At the HSE level, Mg6Se5S (C2/m) shows a theoretical lowest direct bandgap of 2.89 eV.
At the r²SCAN level, Y2In2Se (R-3m) shows a calculated density of 5.77 g/cm3, a ΔE vs. competing phases of 245 meV atom⁻¹, a cohesive energy of 4.05 eV per atom and a density of states at the Fermi level of 0.58 per eV per atom.
According to HSE, LaAuO3 (Pbcm) has a theoretical E_gap of 3.6 eV.
According to r2SCAN, for the best-conducting or the mean polarisation, cubic BaFeO3 (remark: above a zero of ε1 at 0.90 eV that is too damped to count) has an energy of the lowest-lying plasmon mode for the most conducting or the mean polarization of 3.75 eV.